Calculations on GaO₄TlZn (R3m, #160) (+2% axial strain in the [112̄0] direction) with DFT (PBE) yield a conduction-band effective mass of 0.11 m₀.

With GLLB-SC, we obtain for defect chalcopyrite cadmium gallium selenide (I4̄, #82) (+1% (110) biaxial strain) a calculated smallest valence-to-conduction band gap at the same k-point of 2.457 eV. Measurements on unstrained CdGa2Se4 (I-4) find a smallest direct gap of 2.43 eV (direct, optical absorption).

Calculations on MoGeO4 (Cmmm) with DFT-LDA yield an electronic density of states near the Fermi level (within about 0.2 eV) of 0.426 states/eV per atom, a G_Hill of 125.1 GPa, a Hill-averaged Young's modulus of 325.1 GPa, a polycrystalline Poisson's ratio ν (Hill average) of 0.299, a longitudinal sound speed in the polycrystalline material of 8.209 km/s and a S-wave velocity of the polycrystalline material of 4.393 km/s.

Calculations on a sheet of WSeTe (-2.4% biaxial strain in its plane) with DFT (PBEsol) yield a CBM depth below vacuum of 3.50 eV.

Calculations on Zn6SnO8 (Fm-3m) with DFT-LDA yield a bulk modulus K of 169 GPa.

Calculations on AlB2-type HfB2 (P6/mmm) (+1.6% uniaxial strain along [0001]) with MACE-MPA-0 (machine-learned potential) yield a frequency of the lowest Γ-point optical mode (negative values denote imaginary frequencies) of 352.9 cm⁻¹.

Calculations on Ni₃Sn₄ (C2/m, #12) with revPBE yield an electronic density of states near the Fermi level (within about 0.2 eV) of 0.401 states/eV per atom.

With SevenNet-0 (machine-learned potential), we obtain for Co2PdSi6 (I4/mmm) an E_f of -0.42 eV atom⁻¹.

Calculations on Cd₃Cu₃TiV (P4mm, #99) with SevenNet-0 (machine-learned potential) (remark: doubtful: it relaxed to a cell whose proportions differ from the given one's by over 8%) yield an atomic volume of 16.2 Å³ per atom.

Calculations on As₄Mg₃Y₂ (P4̄3m, #215) (-0.75% (001) biaxial strain) with DFT (PBE) yield an εs of 12.0.

With DFT-LDA, we obtain for CGe₇Si₈ (Amm2, #38) (-1% axial strain in the [100] direction) an electronic density of states near the Fermi level (within about 0.4 eV) of 0.067 states/eV per atom.

Calculations on MoS₄Ta (P6̄m2, #187) with DFT (PBE) (remark: doubtful: it includes the strain energy of another functional's geometry) yield an E_f of -0.95 eV atom⁻¹.